Computed values

Compound  Space group  Functional  Calculated band gap [eV]
PtPdTe2  R3m  PBEsol  0.00